Calculated properties

Pb3CuRu4O14 (R-3m); r²SCAN (remark: the magnetic order is undecided); magnetic moment per atom: 0.14 μ_B/atom
ZrWCo4 (F-43m); r²SCAN; magnetic moment per atom: 1.12 μ_B/atom
Y$_{4}$As$_{2}$Se$_{3}$ (P-3m1); r2SCAN+rVV10; magnetic moment per atom: 0.00 μ_B/atom
Cu5Pb2Sn4 (P-3m1); r2SCAN+rVV10; magnetic moment per atom: 0.00 μ_B/atom
Nb4O9(O2) (P1); r²SCAN; magnetic moment per atom: 0.00 μ_B/atom
RbKSi$_{2}$ (P-42c); r²SCAN; magnetic moment per atom: 0.00 μ_B/atom
Mg$_{6}$Zn$_{7}$InTe$_{7}$Se$_{7}$ (R3); HSEsol; magnetic moment per atom: 0.00 μ_B/atom
K$_{2}$ZnH$_{4}$ (Pnma); r²SCAN; magnetic moment per atom: 0.00 μ_B/atom
LiZn4AuSi4F30 (P1); r2SCAN+rVV10; magnetic moment per atom: 0.00 μ_B/atom
AgGa$_{3}$Te$_{5}$ (P2$_{1}$3); r2SCAN+rVV10; magnetic moment per atom: 0.00 μ_B/atom
Al$_{3}$W$_{8}$N$_{16}$ (R-3m); r²SCAN; magnetic moment per atom: 0.00 μ_B/atom
In$_{3}$GaO$_{6}$ (Cm); r²SCAN; magnetic moment per atom: 0.00 μ_B/atom